Calculated properties

Within r2SCAN, monoclinic CuPb2Li2B4O10 [#15] is found to have a largest altermagnetic band splitting of 0.18 eV, an avg. altermagnetic splitting ΔE_avg of 0.014 eV and an E(lowest non-altermagnetic order) − E(lowest altermagnetic order) of 0.0 meV per magnetic atom.
orthorhombic CoOHF [#31] was studied in r²SCAN+U+rVV10, where its largest altermagnetic band splitting equals 0.33 eV, its avg. altermagnetic splitting ΔE_avg equals 0.040 eV and its E(lowest non-altermagnetic order) − E(lowest altermagnetic order) equals 6.9 meV per magnetic atom.
Within r2SCAN, Li2CoOS [Pmma] is found to have a largest altermagnetic band splitting of 0.42 eV, an avg. altermagnetic splitting ΔE_avg of 0.044 eV and an E(lowest non-altermagnetic order) − E(lowest altermagnetic order) of 0.0 meV per magnetic atom.
Within r²SCAN+U, rhombohedral CrFeO3 [#161] is found to have a largest altermagnetic band splitting of 0.13 eV and an E(lowest non-altermagnetic order) − E(lowest altermagnetic order) of 38.3 meV per magnetic atom.